Computed values

P at the Σ7(321)[-111] symmetric tilt GB in bcc W, interstitial, 1.06 solute atoms per nm² / PBEsol with spin–orbit coupling + Landauer transport (remark: the same calculation in r2SCAN missed its lab check on pure metals' clean boundaries; may not be converged) / ΔRA relative to the clean boundary 0.12 fΩ m² / AR 1.40 fΩ m² / mean reflection coefficient for electrons 52.1 % / Landauer conductance per unit cross-sectional area 0.3722 ×10¹⁵ S/m²
the gas-phase dissociative ionization e⁻ + Sn(SiCl3)Cl3 → Sn(SiCl3)Cl2⁺ + Cl + 2 e⁻ / r²SCAN-D4//ωB97X-D3(BJ) (remark: not checked against measurements) / reaction threshold energy from thermochemistry at 0 K 11.38 eV